freestanding ZrO$_{2}$ membrane with (111) faces and 6 cation layers, derived from the polar oIII polymorph (Pca2_1), polar axis c, with 1 × (OH⁻ added on the positive face and H⁺ added on the negative face), doped with 1 Al for Zr and 1 interstitial H per 46 Å² cell, dopants in the middle layers by r2SCAN+rVV10 (remark: not checked against measurements) → ⟨ECoN⟩ of Al 5.9, mean distance from Al to its bonded neighbours 1.943 Å, average Bader charge of Al 2.52 e, minimum separation d$_{min}$ between aluminum and hydrogen atoms 2.17 Å, mean per-bond change in bond vector at large distances from the dopants 0.02 Å